Simulation summary

According to r2SCAN, a neutral As-on-Ti antisite defect (As(Ti)) (5-fold site) in tetragonal ScTi3As2 (scandium titanium arsenide) (I4mm, #107) (30-atom cell) has a mean outward shift of the defect site's first shell of neighbours of 0.123 Å and a largest shift of a host atom of 0.133 Å.

At the HSE06 level, the neutral F vacancy (V(F)) (site 1 of 3) in monoclinic KFeAgF6 (potassium iron silver fluoride) (C2, #5) (27-atom cell) (remark: doubtful: the result may have an error that comes from the set-up or the analysis) shows a mean outward shift of the defect site's first shell of neighbours of 0.295 Å.

At the r2SCAN level, the neutral Sn vacancy (V(Sn)) (site 3 of 6) in trigonal intermetallic CoAu2Cu3Sn6 (P3m1, #156) (36-atom cell) shows a mean outward shift of the defect site's first shell of neighbours of -0.045 Å and a largest shift of a host atom of 0.087 Å.

At the r2SCAN level, the neutral Sc vacancy (V(Sc)) in trigonal Sc2HfN3 (scandium hafnium nitride) (P-3m1, #164) (24-atom cell) shows a mean outward shift of the defect site's first shell of neighbours of 0.114 Å and a largest shift of a host atom of 0.120 Å.

At the HSE06 level, a neutral Te vacancy (next to 3 Cd and 1 Zn) in Cd3ZnSTe3 (Amm2) (32-atom cell) shows a mean outward shift of the defect site's first shell of neighbours of -0.307 Å and a largest shift of a host atom of 0.835 Å.

According to r2SCAN, the neutral Co vacancy (V(Co)) (next to 8 Co and 4 Pd) in tetragonal intermetallic Co3Pd (P4/mmm, #123) (32-atom cell) has a mean outward shift of the defect site's first shell of neighbours of -0.010 Å and a largest shift of a host atom of 0.043 Å.

According to r2SCAN, a neutral Hf-on-Zn antisite defect (Hf(Zn)) in tetragonal intermetallic Hf4Ir3Zn (I4/mmm, #139) (32-atom cell) has a mean outward shift of the defect site's first shell of neighbours of 0.045 Å and a largest shift of a host atom of 0.216 Å.

According to r2SCAN, a neutral Zr-on-V antisite (next to 8 Si, 2 Ti and 2 V) in ZrTi3V2Si6 (Pm) (24-atom cell) has a mean outward shift of the defect site's first shell of neighbours of 0.072 Å and a largest shift of a host atom of 0.184 Å.

At the PBEsol level, a neutral Cr-on-Pd antisite defect (Cr(Pd)) (site 4 of 5) in tetragonal CrPd14Te (chromium palladium telluride) (P4/mmm, #123) (32-atom cell) shows a mean outward shift of the defect site's first shell of neighbours of -0.017 Å and a largest shift of a host atom of 0.072 Å.

According to r2SCAN, a neutral Mg vacancy (site 1 of 7) in Mg14NiSn (Amm2) (32-atom cell) has a mean outward shift of the defect site's first shell of neighbours of -0.030 Å and a largest shift of a host atom of 0.058 Å.

According to r2SCAN, a neutral Au-on-Ag antisite (next to 4 Ag, 6 Au and 2 Sn) in Au5Ag6Sn (Immm) (36-atom cell) has a mean outward shift of the defect site's first shell of neighbours of 0.004 Å and a largest shift of a host atom of 0.039 Å.

At the r2SCAN level, the neutral Pd vacancy (V(Pd)) (site 3 of 4) in triclinic intermetallic Pd5Bi2 (P-1, #2) (28-atom cell) shows a mean outward shift of the defect site's first shell of neighbours of -0.020 Å and a largest shift of a host atom of 0.059 Å.